Sn2Si3C3 (space group Pm, no. 6), -0.5% biaxial strain in the (100) plane
functional: rSCAN
density of states within about 0.2 eV of the Fermi level: 0.178 states/eV per atom